Computed values

[v2-sregTM] rutile VO2 (space group P42/mnm), -0.75% biaxial strain in the (110) plane: density of states within about 0.2 eV of the Fermi level = 0.456 states/eV per atom, spin polarisation near the Fermi level = 99.80 %, largest spin moment on one atom = 1.063 μB
[DFT (PBEsol)] Cu2ZnI2Cl2 (space group Cmm2): hole mass (harmonic mean over directions) = 0.709 m_e, shear modulus (Hill average) = 13.05 GPa, Young's modulus (Hill average) = 34.21 GPa, highest zone-centre vibration of the computed cell = 263.6 cm⁻¹, energy of mixing from Cu2ZnI4 and Cu2ZnCl4 in the P-42m structure = 14.89 meV/atom, Poisson's ratio (Hill average) = 0.310
[HSE06 hybrid DFT] AlInPSb (space group P3m1, #156), lattice parameters set to InAlAsSb values: calculated smallest direct gap = 0.537 eV
[PET-MAD-S 1.6 (machine-learned potential)] Mg₄SSe₄Sn (space group R3m, #160): lowest optical phonon at the zone centre (negative if imaginary) = 48.04 cm⁻¹
[PET-MAD-S 1.6+D3(BJ) (machine-learned potential)] MgHg3Se4 (space group I-42m): formation energy = -0.54 eV per atom
[DFT-LDA] Ca₂NaOP (space group P4/mmm, #123) (remark: without LO-TO splitting): highest zone-center phonon = 515 cm⁻¹
[DFT (PBEsol)] BaBO3 (space group P1), at 3 GPa: calculated smallest direct gap = 3.941 eV
[LDA (VWN)] Bi₂GeSe₄ (space group R3̄m, #166): electron effective mass = 0.15 electron masses
[B1WC] Ag₂Al₂SSe₂Te (space group C2, #5), +1% (001) biaxial strain, out-of-plane dimension fixed: calculated smallest direct gap = 2.149 eV
[DFT (PBEsol)] Ag₃AlGa₂O₆ (space group C2/m, #12): density = 7.450 g/cm³, mean distance to the nearest neighbour = 2.091 Å, lattice constant a = 5.063 Å, lattice constant b = 8.771 Å, lattice constant c = 6.118 Å, β of the conventional cell = 106.0 °
[r2SCAN meta-GGA] CaNi3In2 (space group P6/mmm): resistivity times mean free path, ρλ (along c) = 7.730 10⁻¹⁶ Ω m²
[r2SCAN meta-GGA] In₂N₄ScY (space group Cm, #8): electron effective mass = 0.18 electron masses
[HSE06 hybrid DFT] PbRaSe₂ (space group R3̄m, #166): lowest optical phonon at the zone centre (negative if imaginary) = 31.39 cm⁻¹
[HSE06 hybrid DFT] ordered Mg₀.₅Zn₀.₅S (space group I4̄2d, #122), P = 3 GPa: calculated smallest direct gap = 4.139 eV
[GAM] SSe₅SnZr₂ (space group P3m1, #156) (remark: doubtful: it includes the strain energy of another functional's geometry): formation energy = -0.67 eV per atom
[DFT-LDA] ordered Ga₀.₅Al₀.₅N (space group R3m, #160): volume = 10.6 Å³ per atom